DFT results

compound & space group & theory & atomic volume [Å³ per atom] \\
\hline
HfTi3C4 & R-3m & r2SCAN & 10.7 \\
SrZnSnSe$_4$ & I222, no. 23 & r2SCAN+rVV10 & 27.6 \\